Calculated properties

- Pb2ZrTiO6 (space group R3m), Ti-site K: DD-RSH-CAM (remark: this charge state isn't settled) nearest-neighbour K–O distance, charge state +1 2.47 Å, off-center distance of the K dopant, charge state +1 0.71 Å, nearest-neighbour K–O distance, charge state -1 2.44 Å, off-center distance of the K dopant, charge state -1 0.74 Å, nearest-neighbour K–O distance, charge state -3 2.23 Å, off-center distance of the K dopant, charge state -3 0.21 Å
- ferroelectric LN, K_Li center: DD-RSH-CAM nearest-neighbour K–O distance, charge state +4 2.47 Å, off-center distance of the K dopant, charge state +4 0.55 Å, nearest-neighbour K–O distance, charge state 0 2.33 Å, off-center distance of the K dopant, charge state 0 0.47 Å